[r²SCAN+U] Sr₂TiMoO₆ [C2/m]: formation energy = -3.0 eV/atom
[r²SCAN+rVV10] chalcopyrite AgGaSe₂ [I4̄2d]: formation energy = -0.5 eV/atom; vs measured: formation enthalpy -239.4 kJ/mol (298 K, EMF)
[r²SCAN+rVV10] Hg₂WO₄ [C2/c]: formation energy = -1.5 eV/atom; vs measured: Hg2WO4 (phase not stated): formation enthalpy -958 kJ/mol (298 K)
[r²SCAN] AgBiF5 [C2/c]: formation energy = -1.9 eV/atom
[r²SCAN] TiNb₃N₄ [Pm3̄m]: formation energy = -1.3 eV/atom
[r²SCAN] LiCaGaF6 [P-31c]: formation energy = -3.4 eV/atom
[r²SCAN+rVV10] Tl₂GeS₃ [P1̄]: formation energy = -0.5 eV/atom
[r²SCAN] Nd₂Ru₂O₇ [Fd3̄m]: formation energy = -2.3 eV/atom
[r²SCAN+U] CrSnIrO₆ [P4₂nm]: formation energy = -1.7 eV/atom
[r²SCAN+rVV10] Cs₂SnSe₃ [C2/m]: formation energy = -1.1 eV/atom
[r²SCAN] PrBS₃ [Pna2₁]: formation energy = -1.5 eV/atom
[r²SCAN] Y₂Pt₂O₇ [Fd3̄m]: formation energy = -2.2 eV/atom
[r²SCAN] Ba2YCu4O8 [Cmmm]: formation energy = -1.9 eV/atom
[r²SCAN+U] Nd₂Co(SO₄)₂(TeO₃)₂ [P1̄]: formation energy = -2.1 eV/atom
[r²SCAN] Sc₅GeS₅ [C2/m]: formation energy = -2.0 eV/atom
[r²SCAN+rVV10] AgCuHgSnSe₄ [I4̄]: formation energy = -0.3 eV/atom